Computed values

We ran r2SCAN with HSE06 band edges on a V_F center in CaCuSF (P4/nmm) (in the growth that favours it most) and found that its formation energy with Fermi level at valence band top (charge +1) is 0.48 eV, its formation energy with Fermi level at valence band top (charge 0) is 2.58 eV and its formation energy with Fermi level at valence band top (charge -1) is 5.91 eV.
When a statistically disordered mixed crystal of CoₓRh₁₋ₓAl (x = 0.233) (Pm3̄m) is calculated with DFT-r2SCAN, the mixing energy is 9.5 meV/atom, the interaction parameter is 0.106 eV per shared site, the density is 7.72 g/cm³ and the volume above Vegard's law is 0.8 %.
We ran DFT-r2SCAN on the SmPdSb(101̄0) surface (P6₃/mmc) (half a layer of Sm termination above PdSb) and found that its outer atoms move out from slab middle (Sm) is -0.53 Å.
When the Ba₄MgSi₂N₆(001) surface (Fddd) (Ba termination above Ba and 2 N, from the bulk band edges) is calculated with DFT-r2SCAN (remark: The ionisation energy lies outside the usual range, so it may be wrong), the electron affinity is -0.60 eV.